- wurtzite GaN (P63mc), Mn on Ga's site next to a vacancy of Ga, net spin 2 μB at charge -1 and 3 μB at charge -2: r²SCAN (remark: the spin is unsure; may be a broken-symmetry spin state; such energies were too low in their lab check) vertical emission energy if radiative (electron capture at charge -1) 0.15 eV, vertical photoionization energy (electron release from charge -2) 1.22 eV, vertical emission energy if radiative (hole capture at charge -2) 1.15 eV, vertical photoionization energy (hole release from charge -1) 2.21 eV
- monoclinic HfO2 (P21/c), P on Hf's site, net spin 0 μB at charge +1 and 1 μB at charge 0, in a metastable form at charge +1: r²SCAN (remark: one charge is never the lowest (negative U); the host also self-traps holes; such energies were too low in their lab check) vertical emission energy if radiative (hole capture at charge 0) 0.06 eV
- zinc-blende ZnS (F-43m), Sn on Zn's site, net spin 1 μB at charge +1 and 0 μB at charge 0: HISS (remark: such values missed their lab check) vertical emission energy if radiative (electron capture at charge +1) 1.09 eV, vertical photoionization energy (electron release from charge 0) 2.42 eV, vertical emission energy if radiative (hole capture at charge 0) 1.50 eV, vertical photoionization energy (hole release from charge +1) 2.83 eV
- diamond cubic Si, W at an interstitial site, spin magnetic moments of 1 and 0 μB in charge states +1 and 0, respectively: HISS (remark: such values missed their lab check) vertical emission energy if radiative (electron capture at charge +1) 0.74 eV, vertical photoionization energy (electron release from charge 0) 0.94 eV, vertical emission energy if radiative (hole capture at charge 0) 0.48 eV, vertical photoionization energy (hole release from charge +1) 0.68 eV
- α-Ge, complex of a substitutional C dopant and H at an interstitial site, spin-polarized, total moment 1 μB at charge state 0 and 0 μB at charge state -1, not the lowest-energy structure but a metastable one at charge state 0: r²SCAN (remark: it has rearranged away from the named sites; one charge would lose its carrier to a band; depends on the cell's size; such energies were too low in their lab check) vertical emission energy if radiative (electron capture at charge 0) 0.24 eV, vertical photoionization energy (hole release from charge 0) 0.21 eV
- β-Ga2O3 (No. 12), Te at the O position, 3-coordinate O site, mean O–Ga bond length 1.91 Å, spin-only moments 0 μB (charge +6) and 1 μB (charge +5), charge +6 in a higher-lying local minimum: r²SCAN (remark: it has rearranged away from the named sites; the same atoms are lower as another defect; one charge is never the lowest (negative U); an unsure charge correction; such energies were too low in their lab check) vertical emission energy if radiative (electron capture at charge +6) 0.97 eV
- hafnium zirconium oxide HfZrO4 (No. 7), Zr-site vacancy, spin-polarized, total moment 1 μB at charge state -3 and 0 μB at charge state -4, not the lowest-energy structure but a metastable one at charge state -4: HISS (remark: one charge is never the lowest (negative U); such values missed their lab check) vertical emission energy if radiative (electron capture at charge -3) 2.26 eV, vertical photoionization energy (electron release from charge -4) 5.76 eV
- β-Si3N4 (P63/m), Mn on Si's site, net spin 2 μB at charge +1 and 3 μB at charge 0: r²SCAN (remark: such energies were too low in their lab check) vertical emission energy if radiative (electron capture at charge +1) 3.74 eV, vertical photoionization energy (hole release from charge +1) 1.24 eV